First-principles data

## Cd4S3Te in P-4m2, P incorporated on the S sublattice (P_{S}) (site 2 of 2), 1-in-12 replacement
r²SCAN results
calculated largest eigenvalue gap in the neighborhood of the Fermi level: 1.055 eV
calculated E_LUMO − E_HOMO: 0.000 eV

## AgNaF2 in R-3m
HSE results
calculated largest eigenvalue gap in the neighborhood of the Fermi level: 3.620 eV
calculated E_LUMO − E_HOMO: 3.620 eV

## CaCu2SiS4 in I-42m, neutral Ca vacancy, 32-atom cell
DD-r2SCANH results
remark: doubtful: the run may have ended in a false, metastable or unconverged electronic or spin state
calculated largest eigenvalue gap in the neighborhood of the Fermi level: 2.953 eV
calculated E_LUMO − E_HOMO: 0.000 eV
total spin moment per cell: 0.250 μ_B
maximum local spin moment: 0.017 μ_B

## InCdAsS in R3m
r2SCAN+rVV10 results
calculated largest eigenvalue gap in the neighborhood of the Fermi level: 0.533 eV
calculated E_LUMO − E_HOMO: 0.533 eV

## Sn2Ba3O7 in P2/m, K incorporated on the Ba sublattice (K_{Ba}) (8-fold site), 1-in-6 replacement
HLE17 results
calculated largest eigenvalue gap in the neighborhood of the Fermi level: 1.922 eV
calculated E_LUMO − E_HOMO: 0.000 eV

## OsRbCsO4 in I-4
HSE results
calculated largest eigenvalue gap in the neighborhood of the Fermi level: 2.740 eV
calculated E_LUMO − E_HOMO: 2.740 eV

## W4STe7 in Cm, Sb incorporated on the Te sublattice (Sb_{Te}) (site 2 of 7), 1-in-14 replacement
HSE results
calculated largest eigenvalue gap in the neighborhood of the Fermi level: 0.774 eV
calculated E_LUMO − E_HOMO: 0.000 eV

## silver(I) iodide (AgI) in P63mc
HSE06+D3(BJ) results
calculated largest eigenvalue gap in the neighborhood of the Fermi level: 2.545 eV
calculated E_LUMO − E_HOMO: 2.545 eV
experiment: AgI (wurtzite, P63mc): band gap 2.8 eV (300 K)

## Tl2GeSe3 in P-1, S substituting for Se (site 2 of 3), 1 in 18
GGA-PBEsol results
calculated largest eigenvalue gap in the neighborhood of the Fermi level: 0.836 eV
calculated E_LUMO − E_HOMO: 0.836 eV
experiment: undoped Tl2GeSe3 (triclinic, P-1): band gap 1.7 eV

## Cu3PS2Se2 in Pmn21, Te incorporated on the Se sublattice (Te_{Se}) (site 1 of 2), 1-in-8 replacement
HSE03 results
calculated largest eigenvalue gap in the neighborhood of the Fermi level: 1.201 eV
calculated E_LUMO − E_HOMO: 1.201 eV

## NbLaBa2O6 in C2/m, Te incorporated on the Nb sublattice (Te_{Nb}), 1-in-4 replacement
r²SCAN results
calculated largest eigenvalue gap in the neighborhood of the Fermi level: 2.335 eV
calculated E_LUMO − E_HOMO: 0.000 eV

## Zr3HfS4Se4 in P1, neutral missing Zr atom (v_{Zr}) (site 3 of 3), 24-atom supercell
HSE06+D3(BJ) results
calculated largest eigenvalue gap in the neighborhood of the Fermi level: 1.434 eV
calculated E_LUMO − E_HOMO: 1.434 eV